crystal & symmetry & case & theory & work of adhesion to sapphire(0001) by a learned potential, on a structure that it relaxed and DFT didn't [J/m²] \\
\hline
YTa2N4 & Cmcm & partner: sapphire(0001), face: (0 1 0) & a learned potential, on a structure that it relaxed and DFT didn't & 1.38 \\